| compound | space group | method | remark | highest zone-center phonon [cm-1] |
|---|---|---|---|---|
| ordered RuGe₀.₂₅Si₀.₇₅ | No. 146 | PET-OMAD-S (machine-learned potential) | without LO-TO splitting | 426 |